DFT results

We ran r2SCAN on CuAu2Te4 (C2/m) and found that its number of 3d electrons per copper atom in filled states is 9.7, its barycentre of the filled part of the Cu 3d band referenced to the Fermi energy is -3.04 eV, its number of 5d electrons per gold atom in filled states is 9.6, its barycentre of the filled part of the Au 5d band referenced to the Fermi energy is -4.87 eV, its number of 5s electrons per tellurium atom in filled states is 1.9 and its barycentre of the filled part of the Te 5s band referenced to the Fermi energy is -11.70 eV. We ran HSE06 on CsPb(BF4)Br2 (P-4m2) and found that its theoretical smallest valence-to-conduction band separation at the same k-point is 3.97 eV, its theoretical band gap with SOC is 2.71 eV and its theoretical spin-orbit-corrected direct band-gap energy is 2.94 eV.